Formula, Space group, Case, Method, Electronic DOS in a window of about ±0.2 eV centered on the Fermi energy [states/eV per atom]
TiPt2S3Se3, P3m1, -, vdW-DF3-opt2, 0.181
C15 ZrCo2, -, "uniaxial strain ∥ [001]: +1.6%, transverse dimensions constant", HISS, 0.652